Simulation summary

Within HSE06+D3(BJ), a substitutional scandium impurity at the zirconium site (Sc_Zr) in ZrGeSSe3 (No. 36) (1 in 6) is found to have a calculated widest gap near the Fermi level of 0.990 eV and a calculated gap between filled and empty levels of 0.000 eV.

The (110) face of ScV2 (No. 139) (11.2 Å film) was studied in LDA, where its density of states within about 0.2 eV of the Fermi level equals 1.312 states/eV per atom.

Li4Ca3Si2N6 (No. 12) was studied in HISS, where its calculated widest gap near the Fermi level equals 4.180 eV and its calculated gap between filled and empty levels equals 4.180 eV.

The (100) surface of Ca4YSe5 (I4/mmm) (8.2 Å film) was studied in PBEsol, where its density of states within about 0.2 eV of the Fermi level equals 0.259 states/eV per atom.

Within rev-vdW-DF2, I substituting for Te in HfTeH2 (R3m) (1 in 16) (remark: doubtful: it includes the strain energy of another functional's geometry) is found to have a substitution energy of 0.72 eV.

Within LDA, a two-dimensional structure of Pd5SnSe2 (No. 139) (1 layer) is found to have a work function of 5.01 eV.

Nb substituting for Si in Si (Ia-3) (1 in 64) was studied in HSE06 (remark: doubtful: the k-mesh, or the interpolation on it, may be too coarse), where its calculated widest gap near the Fermi level equals 0.302 eV. Measurements on undoped Si (BC8, Ia-3) find a band gap of 0.03 eV (direct).

As substituting for Ge (site 6 of 8) in SnGe2 (Cm) (1 in 24) was studied in SevenNet-l3i5 (machine-learned potential), where its substitution energy equals 0.22 eV.

A substitutional rhodium impurity at the silicon site (Rh_Si) (next to 4 Hf and 4 Si) in hafnium disilicide (HfSi2) (No. 15) (1 in 20) was studied in PBEsol, where its density of states within about 0.4 eV of the Fermi level equals 0.284 states/eV per atom.

InGaS2 (No. 140) was studied in PBEsol, where its density of states within about 0.4 eV of the Fermi level equals 0.098 states/eV per atom.

Within N12, the (10-10) face of LaRhSn (No. 189) (19.3 Å film) is found to have a calculated band gap of 0.00 eV. In experiments on bulk LaRhSn (ZrNiAl type, P-62m), the band gap is 0 eV (a metal, no gap).

V3WIr4 (No. 44) was studied in PBEsol, where its energy of formation equals -0.43 eV/atom.

Ca3Ag2Zn (P4/mmm) was studied in PBEsol (remark: without LO-TO splitting), where its top optical phonon equals 172 cm-1.

Within r2SCAN, Na4Li4HfSnO8 (P-1) is found to have a volume of 11.8 Å³/atom.

Within r2SCAN+D3(BJ)+SOC, a neutral germanium vacancy (V_Ge) (5-fold site) in Sr2Pt4AlGe3 (No. 115) (30-atom cell) is found to have a density of states within about 0.4 eV of the Fermi level of 0.472 states/eV per atom.

A (010)-cut slab of Pd3Te2 (about 11 Å thick) was studied in HSE03, where its work function equals 4.72 eV.

Within HSE06, the (010) face of Ba2SrWO6 (No. 12) (12.0 Å film) is found to have an electron affinity of 1.89 eV.

Within HISS, In2Al3As5 (No. 8) is found to have a calculated smallest direct gap of 2.092 eV.

The (101) face of LaCo2As2 (No. 139) (3.7 Å film) was studied in optB86b-vdW, where its net moment equals 0.17 μB/atom.

Within r2SCAN, a substitutional phosphorus impurity at the oxygen site (P_O) (site 5 of 6) in K2Cu3Se4O12 (No. 2) (1 in 24) is found to have a net spin moment of the cell of 7 μB and a largest spin moment on one atom of 0.721 μB.

Within r2SCAN, Ti4Mn2Rh4Au2Al3Ga (No. 42) is found to have a density of states within about 0.4 eV of the Fermi level of 0.372 states/eV per atom and an energy of mixing from Ti2MnRh2AuGa2 and Ti2MnRh2AuAl2 in the P-4m2 structure of -0.530 meV/atom.

Within r2SCAN, a neutral Ga-on-Pt antisite in SrPt3Ga2 (P6/mmm) (36-atom cell) is found to have a mean outward shift of the defect site's first shell of neighbours of -0.032 Å and a largest shift of a host atom of 0.153 Å.

Ge2AlTaO6 (R3) was studied in r2SCAN+rVV10, where its energy of formation equals -2.41 eV/atom.

The (001) face of In2HfCl2Br4 (No. 12) (17.9 Å film) was studied in OFR2, where its ionization energy equals 6.45 eV.